| compound | symmetry | method | remark | mixing energy relative to Mo3Fe3Ge2 and W3Fe3Ge2 in the Pmmm structure [meV per atom] |
|---|---|---|---|---|
| Mo2WFe3Ge2 | Pmm2 | DFT (PBE) | doubtful: the cell and its end members may not have kept one structure | 10.76 |